Q: What does HSE06 give for a C substitutional on O in baddeleyite-type HfO2 (most stable geometry for each charge state) (remark: the supercell may bias an open shell's anisotropy; its two charges lie on unlike sites or axes; not checked against measurements)?
A: The (+1/-2) charge transition level above the VBM at -1.5% hydrostatic volume change is 3.020 eV, the (+1/-2) charge transition level above the VBM at +1.5% hydrostatic volume change is 2.946 eV, the ε(+1/-2) − E_VBM at -2% biaxial (001) strain is 3.062 eV, the ε(+1/-2) − E_VBM at +2% biaxial (001) strain is 2.952 eV, the (+1/-2) charge transition level above the VBM at -1% strain under uniaxial stress along [100] is 3.015 eV and the (+1/-2) charge transition level above the VBM at +1% strain under uniaxial stress along [100] is 2.941 eV.